First-principles data

With r2SCAN meta-GGA, we obtain for Y2ScAs3 (space group P-3m1) a volume-normalised absorption cross-section of a small spherical particle in water over 400–700 nm of 12 μm²/μm³ and a volume-normalised absorption cross-section of a small spherical particle in water over 700–1350 nm of 3.8 μm²/μm³.